Calculated properties

At the PBEsol ΔSCF on r²SCAN+rVV10 geometries level, a Zr atom (bonded to 4 N, and to 2 O of the surface) of intact adsorbed Zr(NMe2)4 on bare a-InGaZnO4 surface (surface coverage 0.86 nm⁻²) (remark: not checked against measurements; one small patch, and a learned potential made the glass; partly dissociated, with a bond stretched by over 18%; less sure for a transition metal in a compound) shows a core-level Zr 3d5/2 binding-energy shift (relative to Zr bonded to 4 N in gaseous Zr(NMe2)4) of 2.08 eV. According to r²SCAN+rVV10, one CH4 molecule in a-Si:H (10% H, H12Si108 cell) (at the bottleneck of one cell, ring of 11 Si atoms, centered 2.05 Å from the nearest atom of the unperturbed glass, shortest H–Si distance 1.78 Å) (remark: not checked against measurements; a learned potential made the glass; bonds of the glass change; a lower path may be missing) has an activation energy of permeability (peak of the lowest-barrier path across the glass, gas-phase reference) of 5.01 eV, an overall diffusion barrier along the optimal minimum-energy path (MEP) through the glass, referenced to the lowest-energy site of 5.17 eV and a ZPE-corrected minus uncorrected permeation barrier of 0.08 eV. According to RPBE//rev-vdW-DF2, CCHCHCHC on the Al-terminated (110) surface of Al3Ta (remark: the same calculation in rev-vdW-DF2 missed its lab check) has a formation energy referenced to gas-phase CH4 and H2 of 7.96 eV. At the r²SCAN+rVV10//rev-vdW-DF2 level, dissociation of adsorbed CH3C(CH2)OH into adsorbed CH3C(CH)OH and an adsorbed H atom on Si-terminated MnP-type RhSi(011) (axes b < a < c) (remark: the same calculation in rev-vdW-DF2 missed its lab check) shows a forward activation barrier from the adsorbed reactant of 0.73 eV and a saddle-point energy with respect to the gaseous reactant of -0.55 eV.